Calculated properties

| formula | symmetry | system | functional | remark | result |
|---|---|---|---|---|---|
| Sc2Ga3AlN6 | C2/m | phosphorus replacing nitrogen (P_N) (next to 2 Al, 1 Ga and 3 Sc), 1-in-18 replacement | hybrid DFT (HSE06) | doubtful: it includes the strain energy of another functional's geometry | substitutional energy 3.91 eV |
| NiAl4 | I4/mmm | neutral antisite nickel on the aluminum sublattice (Ni_Al) (13-fold site), 45-site supercell, μ_Al at the Al-rich limit | PET-OMAD-S (machine-learned potential) | - | ΔE_f 0.81 eV |
| Ta2Nb2Ru5Co | Cm | - | PET-OMat-S (machine-learned potential) | - | E_f -0.23 eV/atom |
| ordered Si0.5Sn0.5(100) slab | Pmna | 6.3-Å-thick slab passivated with hydrogen | hybrid DFT (HSE06) | - | ionization energy 5.03 eV |
| MgZn5S4Se2 | P3m1 | neutral zinc monovacancy (V_Zn) (site 5 of 5), 36-atom supercell, referenced to the pure elements | DFT-PBEsol | doubtful | ΔE_f 4.15 eV |
| Nb2PdS4 | P-1 | - | PBEsol+DMFT | - | largest paramagnetic-state d-shell local moment at long times 0.141 μB; largest instantaneous d-shell magnetic moment 1.668 μB; mass enhancement factor 1.151 |
| Y2Ir4CuP3 | P-4m2 | tellurium replacing phosphorus (Te_P) (4-fold site), 1-in-12 replacement | r²SCAN-L | doubtful: the average over energy may be far from the value at the Fermi level itself, and can even change the other way | electronic DOS in a window of about ±0.4 eV centered on the Fermi energy 0.372 states/eV per atom |
| WVS3Te | P3m1 | arsenic replacing sulfur (As_S) (site 5 of 6), 1-in-18 replacement | MACE-MPA-0 (machine-learned potential) | doubtful: it includes the strain energy of another functional's geometry | substitutional energy 1.56 eV |
| ZrGaSe | P4/nmm | iodine replacing selenium (I_Se), 1-in-8 replacement | DFT-PBEsol | - | electronic DOS in a window of about ±0.4 eV centered on the Fermi energy 0.432 states/eV per atom |
| ordered SnS1.5Se0.5 | P3m1 | antimony replacing tin (Sb_Sn) (next to 6 S), 1-in-8 replacement | PBEsol+D3(BJ) | - | theoretical E_LUMO − E_HOMO 0.000 eV |
| SrPtIn | P213 | (001) surface, 10.5 Å film | DFT (r2SCAN) | - | electronic DOS in a window of about ±0.2 eV centered on the Fermi energy 0.477 states/eV per atom |
| PdTeSe | P21/m | (010) surface, 5.9 Å film | HSE12s | doubtful: it includes the strain energy of another functional's geometry | surface formation energy 0.63 J/m² |